Computed values

- Na4SnSe4 (P-421c): r²SCAN shear modulus of elasticity 9.9 GPa, modulus of elasticity 26 GPa
- IrCuB (Fddd): GGA-PBE shear modulus of elasticity 58 GPa, modulus of elasticity 158 GPa
- NaH$_2$F$_3$ (P2$_1$/m): GGA-PBE shear modulus of elasticity 5.5 GPa, modulus of elasticity 15 GPa
- BaHfN$_2$ (P4/nmm): r2SCAN+rVV10 shear modulus of elasticity 45.4 GPa, modulus of elasticity 120 GPa
- IrZn6 (Cmmm): r²SCAN shear modulus of elasticity 62 GPa, modulus of elasticity 159 GPa
- NdTaO$_4$ (Cmcm): GGA-PBE shear modulus of elasticity 62.9 GPa, modulus of elasticity 164 GPa
- WIr$_5$P (P4/mmm): r²SCAN shear modulus of elasticity 172.9 GPa, modulus of elasticity 442 GPa
- LiNbO3-type FeScO3 (R3c): r2SCAN+U shear modulus of elasticity 85.5 GPa, modulus of elasticity 224 GPa
- LuAgAl (P-62m): r²SCAN shear modulus of elasticity 41 GPa, modulus of elasticity 106 GPa
- ZrNi$_2$Zn (Fm-3m): r²SCAN shear modulus of elasticity 44 GPa, modulus of elasticity 120 GPa
- TaFeAs (Pnma): GGA-PBE shear modulus of elasticity 102.3 GPa, modulus of elasticity 267 GPa
- Th$_3$Os$_3$Ir$_4$B$_2$ (R3m): r²SCAN shear modulus of elasticity 65 GPa, modulus of elasticity 178 GPa